First-principles data

Crystal, Symmetry, System, Theory, Remark, Result
dissociation step *CH₂NC → *CH₂ + *CN on the (110) facet of Mo, -, -, harmonic transition-state theory on r²SCAN+rVV10//rev-vdW-DF2, the same calculation in rev-vdW-DF2 missed its lab check on barriers, "base-10 logarithm of the forward reaction rate constant in s⁻¹ at 200 °C 7.0; base-10 logarithm of the forward reaction rate constant in s⁻¹ at 300 °C 8.1; base-10 logarithm of the forward reaction rate constant in s⁻¹ at 400 °C 8.8; log₁₀(k_−1/s⁻¹), reverse step, per site with θ = 1 for each reacting adsorbate, T = 300 °C -5.7"
amorphous SiO₂ surface with an OH density of 4.1 nm⁻², -, "(cyclopentadienyl)tris(dimethylamido)hafnium adsorbed on a full inhibitor layer of trimethoxy(phenyl)silane (bound by SiPh(OMe)3 + H* → SiC8H11O2* + CH4O; 2.1 per nm²), lateral cell area: 1.45 nm²", HSE06-D3(BJ)//r²SCAN+rVV10, not checked against measurements; one patch of a glass that a learned potential made; the slab has a lower form, "adsorption energy for molecular (undissociated) adsorption, negative if favourable -0.81 eV"
Al1 Pt1 Zr1, "P-62m, hexagonal", r2SCAN-optimized geometry, HSE06 + Boltzmann transport with a constant relaxation time, the same calculation in r2SCAN missed its lab check on Hall coefficients for a constant mean free path; so anisotropic that a polycrystal's value can lie far from the mean, "normal Hall coefficient at 295 K (low field along a, negative for n-type conduction) 5.51 ×10⁻¹⁰ m³/C; ordinary part of the weak-field Hall coefficient at 295 K for H//c (RH < 0 if electron-like) 15.2 ×10⁻¹⁰ m³/C; low-field ordinary Hall constant at 295 K, averaged over field directions (positive if hole-like) 8.73 ×10⁻¹⁰ m³/C"
bilayer of H-WSTe (S-W-Te from the bottom) on MoSe2 sliding from AbA BaB to AbA CbC stacking, -, "bottom-up stacking notation, uppercase anions, strained into a commensurate 1×1 cell", optB86b-vdW, not checked against measurements; sensitive to the choice of valence shells, Eb per unit area between layers stacked AbA BaB 24.85 meV/Å^2; E_barrier for sliding from AbA BaB 19.58 meV per unit cell; interlayer sliding barrier per unit area starting from the AbA BaB configuration 2.054 meV/Å^2; sliding energy barrier from AbA CbC stacking 9.36 meV per unit cell; maximum shear stress along the interlayer sliding path out of AbA BaB 470 MPa
"slab model of the monoclinic ZrO₂ (010) surface (P21/c, free-standing, 12 cation layers)", -, before adsorption, LDA on r²SCAN+rVV10 geometries, not checked against measurements, surface energy σ (mean of both faces) 1.60 J m⁻²; ΔE_tot w.r.t. the bulk P21/c phase 222.6 meV per cation; magnitude of the vacuum-level step across the film 0.00 eV
suspended 5-cation-layer-thick membrane cut parallel to the (011) plane of polar orthorhombic HfO₂ (Pmn2_1), -, "indexed on a 3.4 × 5.1 × 3.8 Å cell, in-plane lattice relaxed, with areas as cut, bare, faces named by its polarization as cut", one-shot HSE06 on r²SCAN+rVV10 orbitals and geometries, "not checked against measurements; the film left that phase as it relaxed, and what it became depends on the search; the k-mesh can miss a band edge", ionisation energy EI on the P+ side 7.66 eV; ionisation energy at the polarisation's negative face 7.66 eV; χ (P⁺ surface) 2.25 eV; EA (negative polar face) 2.25 eV; calculated energy band gap (counting any surface states) 5.41 eV
"NiAl (110), bare", -, "HfCl4 adsorbed on a full inhibitor layer of aniline (bound by aniline → C6H6N* + ½ H2; 4.3 per nm²), less one molecule per cell,, lateral cell area: 0.92 nm²", transition-state theory on r²SCAN+rVV10, not checked against measurements; with estimated vibrations, "Arrhenius desorption activation energy of the intact molecule at 250 °C 0.53 eV; log10 A (s⁻¹), molecular desorption, 250 °C 16.3; common logarithm of k_des in s⁻¹ for the molecularly adsorbed species leaving intact at 150 °C 10.0; common logarithm of k_des in s⁻¹ for the molecularly adsorbed species leaving intact at 250 °C 11.2; common logarithm of k_des in s⁻¹ for the molecularly adsorbed species leaving intact at 350 °C 12.0"
amorphous Ga-Zn-O with Ga:Zn = 1:5, -, "Zn atom (with a share of the trapped electrons; neighbours O at 1.94, 1.95 and 1.99 Å; nearest metal Zn at 2.58 Å; 2.07 Å from the defect) at an O vacancy (charge 0; the missing O was bonded to 4 Zn; nearest metals Zn at 1.5 Å, Zn at 1.7 Å, Zn at 2.0 Å, Zn at 2.1 Å and Zn at 2.8 Å)", LAK ΔSCF on r²SCAN geometries, not checked against measurements; a learned potential made the glass, Zn 2p core-level shift (CLS) from the mean Zn binding energy in the pristine film 0.44 eV
Al(C₂H₆O₂)(H₂O)₅³⁺ (aq), -, "octahedral, singlet, ligand bound by 1 alcohol OH, protonated at alcohol O and coordinated alcohol O; ligand, in any protonation state: ethylene glycol", ωB97M-V/SMD//B3LYP-D4 with 12 explicit outer waters, -, total intrinsic atomic orbital (IAO) charge on the outer waters 0.92 e
InN(10-10) clean surface, -, "reaction SiH4(g) → SiH3* + H* (dissociative adsorption; SiH3 goes to the N atom and H to the In atom) at two bonded surface atoms (bare In and bare N), 1.61 nm² slab cell", transition-state theory on RPBE//r²SCAN+rVV10, r2SCAN+rVV10 missed its lab check on barriers, "log10(rate/s⁻¹) per free site from the gas at 1 Torr, 400 °C 0.4; log10(rate/s⁻¹) per free site from the gas at 1 Torr, 550 °C 0.9; log10(rate/s⁻¹) per free site from the gas at 1 Torr, 700 °C 1.3"
a 3-atom Cu cluster on bare TiN(100), -, "lowest form found, unreacted with the surface", r²SCAN+rVV10, this method missed its lab check, "energy gain per atom on clustering of isolated adatoms (positive if clustering is favorable) 0.71 eV; adatom detachment energy (one atom, final state an isolated adatom) 1.00 eV; formation energy per atom with respect to bulk metal 1.47 eV; binding energy per atom relative to free atoms (positive = bound) 2.66 eV"
single B atom adsorbed on a suspended h-BN monolayer, -, -, r²SCAN+rVV10, -, preferred charge state when the Fermi level lies at the middle of the band gap 0.00 e
lone rhodium adatom on otherwise adsorbate-free β-Mo₂N(001), -, unreacted on the surface, RPBE, the same calculation in r2SCAN+rVV10 missed its lab check, "adatom binding energy Eb, free-atom reference (positive = bound) 4.59 eV"
amorphous InGaZnO4, -, "O atom (bonded to 2 Ga and 1 Zn at 1.87 to 1.96 Å), defect-free, quenched sample 8", DFT (r2SCAN), such values missed their lab check; a learned potential made the glass, C_Q(¹⁷O) 4.96 MHz; EFG tensor asymmetry 0.51
CH3C(O)CHC(CH2)O adsorbed on Ru(10-15), -, -, rev-vdW-DF2, -, "d(C_ads–Ru_surf), shortest 2.16 Å; d(O_ads–Ru_surf), shortest 2.02 Å; longest C–C bond in the adsorbed species 1.49 Å; maximum C–O bond distance in the adsorbate 1.33 Å"
InP (indium(III) phosphide), "F-43m, cubic", "antiphase boundary on (110), faults at 30 Å intervals, with lateral offset from the ideal structure, compressive in-plane strain of 2% along both axes", HSE06 on r²SCAN geometries, not checked against measurements, calculated band gap reduction 0.308 eV; ΔE_VBM (E_VBM minus that of the perfect crystal) 0.262 eV; CBM shift relative to the perfect crystal -0.046 eV; calculated band gap of the unfaulted crystal 1.388 eV
pristine Rh(111), -, "Cl atom (in CH3Cl2Si; bonded to Si, and to Rh of the surface; one of 2 alike) of reacted SiMeCl3 (split into CH3Cl2Si (on Rh) and Cl (on Rh)), areal coverage of 1.01 per square nanometer", RPBE ΔSCF on r²SCAN+rVV10 geometries, "its lab check passed, but had no case like this; other products may be lower", "Cl 2p3/2 core-level binding energy (CLBE, Fermi-level reference, aligned to one measured peak) 199.06 eV"
"Ir(111), with a quarter layer of O in fcc hollows (2×2)", -, "surface O atom (bonded to 3 Ir, and to Al of the adsorbate; 0.1 Å above the adsorbate-free surface's top heavy atom) beside intact adsorbed AlCl3, coverage 0.98 per nm²", r²SCAN+rVV10, -, shortest O–Ir bond 2.12 Å; longest O–Ir bond 2.16 Å; distance from surface O to the bonded Al atom of the adsorbate 1.80 Å
dissociative electron attachment to gas-phase CHI yielding CH⁻ + I, -, -, r²SCAN-D4//ωB97X-D3(BJ), not checked against measurements; a ground state's spin is unsure, thermochemical threshold at 0 K 1.31 eV
freestanding (100)-oriented antipolar Pbca Hf₀.₅Zr₀.₅O₂ thin film with a thickness of 8 cation layers, -, "Miller indices referred to a 10.0 × 5.2 × 5.1 Å cell, alternating Hf and Zr planes, clean surface", HSE06 on r²SCAN+rVV10 geometries, not checked against measurements; the k-mesh can miss a band edge, Eea relative to the bulk conduction-band edge (mean of both sides) 2.96 eV
amorphous Ga-Zn-O with Ga:Zn = 5:1, -, "O atom (bonded to 3 Ga at 1.84 to 2.02 Å), melt-quench model no. 2, without defects", HSE06 on r²SCAN geometries, such values missed their lab check; a learned potential made the glass, C_Q(¹⁷O) 5.91 MHz
amorphous In-Ga-O with In:Ga = 1:5, -, "O atom (bonded to 3 Ga at 1.81 to 1.93 Å) (the higher in coupling of 2 such), melt-quench model no. 2, without defects", HSE06 on r²SCAN geometries, such values missed their lab check; a learned potential made the glass, C_Q(¹⁷O) 5.38 MHz
amorphous Al₂O₃ capacitor with TiN(001) electrodes, -, Al atom (bonded to 4 O at 1.74 to 1.78 Å; 4.9 Å into the amorphous Al2O3 from the electrode's outer plane) in a stack, DFT (r2SCAN), "one small model of the interface; the stack has a lower, rebuilt form", "ground-state QTAIM charge of Al 2.57 e; change in the atom's electron count on creating its core hole, for bands within about 1 eV of the Fermi level 0.02"
*CH₂CHO → *CH₂CO + *H over Cu(111), -, -, optB88-vdW//rev-vdW-DF2, not checked against measurements, "surface reaction energy ΔE, each adsorbate in its own cell 0.73 eV"
the reaction SiOCH(CH2N(CH3)2)(CH3)* → dmap* + Si* on Ni/Si-terminated NiSi(111), -, dmap: 1-dimethylamino-2-propoxide, rev-vdW-DF2, not checked against measurements, "surface reaction energy ΔE, each adsorbate in its own cell -0.19 eV"
gas-phase reaction P(NH2)3 → P(NH2)2 + NH2, -, -, ωB97M(2)//PBE0-D3(BJ), not checked against measurements, BDE_298 352.4 kJ/mol
the reaction Ta(CH3)2Cl2* → Ta(CH3)2Cl* + Cl* on Si-terminated TaSi2(10-12), -, -, harmonic transition-state theory on RPBE//rev-vdW-DF2, the surface itself rearranges, "base-10 logarithm of the forward reaction rate constant in s⁻¹ at 200 °C 6.2; base-10 logarithm of the forward reaction rate constant in s⁻¹ at 300 °C 7.3; base-10 logarithm of the forward reaction rate constant in s⁻¹ at 400 °C 8.1; log₁₀(k_−1/s⁻¹), reverse step, per site with θ = 1 for each reacting adsorbate, T = 300 °C 0.8"
(001)Si/Si₄O₅N₂ structure, -, "Si atom (bonded to 1 O at 1.64 Å, 1 N at 1.74 Å and 2 Si at 2.37 to 2.38 Å; 1.4 Å from the defect's centre; 1.1 Å into the amorphous Si4O5N2 from the interface) at an O vacancy (charge 0; 1.3 Å into the amorphous Si4O5N2 from the interface) in a stack", PBEsol ΔSCF on HSE06 geometries, atoms' shifts narrowly missed their lab check; one small model of the interface; the frozen core made Si's shifts 12% too large in test molecules; includes this model's interface dipole, "Si 2p core-level binding-energy shift ΔEB from the average peak position inside the pristine silicon 1.19 eV; initial-state Si 2p CLS vs. the mean line of the defect-free Si interior 0.35 eV; contribution of final-state effects to ΔEB(Si 2p), measured from the mean EB inside the Si without the defect 0.84 eV"
YVB4, Pbam, "r2SCAN structure, axes c < a < b", DFT (r2SCAN), -, G/A (ballistic) across (111) 0.192 ×10¹⁵ S/m²
aqueous Hf-O scission with HF₂⁻ as the etching species (Hf(OH)₃-OHf(OH)₃ cluster for HfO₂), -, "1 further explicit water, etchant at 1 mol/L, a path on which the metal first binds the new group", ωB97M-V/SMD//B3LYP-D4, "this method missed its lab check; includes the metal's uptake of water; the metal may hold too few waters; with so few waters the separated reactants lie too high, so the etchant seems too reactive; forms with a further bridge, which can be much lower, were left out", "ΔEel(separated reactants → reactant complex) -85.3 kJ/mol; TS1 electronic energy relative to the free reactants (Hf-F bond forms) -84.8 kJ/mol; relative electronic energy of IM1 with the bond uncleaved and a new non-water group on the metal center (separated reactants as zero) -160.0 kJ/mol; electronic energy of transition state 2, where the hafnium–fluorine bond forms, relative to infinitely separated reactants -135.1 kJ/mol; IM2 electronic energy vs. isolated reactants (non-water ligand added to metal, target bond unbroken) -221.0 kJ/mol; E_elec(TS3, H transfer) − ΣE_elec(isolated reactants) -152.7 kJ/mol"
F-terminated Ge(100)-(2×1) (one F per dimer atom), -, "etch step (*Ge)GeF3 + HF(g) → *GeH + GeF4(g) (HF breaking the last Ge-Ge back bond; once the site has reacted with 2 F2), periodic slab with a lateral area of 1.28 nm²", transition-state theory on HSE06-D3(BJ)//r²SCAN+rVV10, r2SCAN+rVV10 missed its lab check on barriers; a higher saddle may lie on the way, log10(r/s⁻¹) for barrier crossing per vacant site from the gas at 1 Torr and 25 °C -22.8; log10(r/s⁻¹) for barrier crossing per vacant site from the gas at 1 Torr and 250 °C -11.8; log10(r/s⁻¹) for barrier crossing per vacant site from the gas at 1 Torr and 600 °C -5.9; log10(k/s⁻¹) for barrier crossing from the adsorbed state at 25 °C -20.8; log10(k/s⁻¹) for barrier crossing from the adsorbed state at 250 °C -6.4; log10(k/s⁻¹) for barrier crossing from the adsorbed state at 600 °C 1.2
pseudomorphic Al₀.₅Ga₀.₅N/GaN(0001) heterostructure, -, "interface 1 of the stack, GaN (0001) (gallium face) to Al₀.₅Ga₀.₅N", DFT (r2SCAN), the alloy is an ordered stand-in; the same calculation in HSE06 missed its lab check, valence band offset (VBM of GaN less that of Al0.5Ga0.5N) 0.35 eV